Simulation summary

The neutral N self-interstitial in orthorhombic NaH<sub>2</sub>N (32-site supercell, all Δμ = 0 relative to the elemental phases) was studied in PBE+D3(BJ) (remark: doubtful: it includes the strain energy of another functional's geometry), where its ΔE<sub>f</sub> equals 1.20 eV.
Within DFT-PBE, a neutral As-site vacancy in LiGaAsI (R3m) (28-site supercell, all Δμ = 0 relative to the elemental phases) is found to have a ΔE<sub>f</sub> of 2.69 eV.
Within DFT (LDA), a neutral Cd-site vacancy in CaCdSi<sub>2</sub>O<sub>6</sub> (C2/c) (40-site supercell, all Δμ = 0 relative to the elemental phases) (remark: doubtful: it includes the strain energy of another functional's geometry) is found to have a ΔE<sub>f</sub> of 6.05 eV.
A neutral Al-site vacancy (next to 3 As and 1 P) in ordered AlAs<sub>0.5</sub>P<sub>0.5</sub> (P3m1) (36-site supercell, all Δμ = 0 relative to the elemental phases) was studied in MACE-MPA-0 (machine-learned potential), where its ΔE<sub>f</sub> equals 3.82 eV.
Within PET-MAD-S 1.6 (machine-learned potential), a neutral Zn-site vacancy in Pt<sub>2</sub>AgZn (Pmmm) (+1% biaxial strain in the (100) plane ({100} in the parent tetragonal cell), 32-atom supercell, referenced to the pure elements) is found to have a ΔE<sub>f</sub> of 2.56 eV.
Neutral antisite N on the Al sublattice in ordered Al<sub>0.75</sub>Ga<sub>0.25</sub>N (Pm-3m) (32-site supercell, all Δμ = 0 relative to the elemental phases) was studied in PBE+D3(BJ) (remark: doubtful: it includes the strain energy of another functional's geometry), where its ΔE<sub>f</sub> equals 9.04 eV.
Within vdW-DF, a neutral C interstitial in CuAlCr4S8 (F-43m) (28-atom cell, from the pure elements) (remark: doubtful: it includes the strain energy of another functional's geometry) is found to have a ΔE<sub>f</sub> of 3.96 eV.
A neutral Se-site vacancy (next to 3 Mg and 1 Zn) in ordered Mg<sub>0.5</sub>Zn<sub>0.5</sub>Se (P3m1) (36-site supercell, all Δμ = 0 relative to the elemental phases) was studied in DFT-PBE, where its ΔE<sub>f</sub> equals 3.57 eV.
A neutral Ge-site vacancy in cesium hexachlorogermanate (Fm-3m) (36-site supercell, all Δμ = 0 relative to the elemental phases) was studied in DFT (LDA), where its ΔE<sub>f</sub> equals 7.30 eV.
Neutral antisite Se on the S sublattice in ordered AlSe<sub>0.5</sub>S<sub>0.5</sub> (P-6m2) (32-site supercell, all Δμ = 0 relative to the elemental phases) was studied in DFT (LDA) (remark: doubtful: it includes the strain energy of another functional's geometry), where its ΔE<sub>f</sub> equals 0.49 eV.
Within DFT (LDA), a neutral Sc-site vacancy (site 1 of 3) in ordered Sc<sub>0.875</sub>Al<sub>0.125</sub>N (Cmmm) (32-site supercell, all Δμ = 0 relative to the elemental phases) is found to have a ΔE<sub>f</sub> of 9.93 eV.
Within vdW-DF-cx, neutral antisite Zn on the Mg sublattice (site 2 of 2) in ordered Mg<sub>0.75</sub>Zn<sub>0.25</sub>O (Cmmm) (32-site supercell, all Δμ = 0 relative to the elemental phases) (remark: doubtful: it includes the strain energy of another functional's geometry) is found to have a ΔE<sub>f</sub> of 2.74 eV.